Calculated properties

amorphous Si2N2O with 1.7 NH2, 3.4 OH and 3.4 NH per nm², butanethiol adsorbed, 1.18 nm² cell
functional: HSE06-D3(BJ)//r2SCAN+rVV10
remark: not checked against measurements; one patch of a glass that a learned potential made; the slab has a lower form
molecular adsorption energy (negative if bound): -0.80 eV

Ru(0001), with a quarter layer of O in hcp hollows (2×2), butanethiol adsorbed, 1.01 nm² cell
functional: r2SCAN+rVV10
remark: not checked against measurements
molecular adsorption energy (negative if bound): -1.90 eV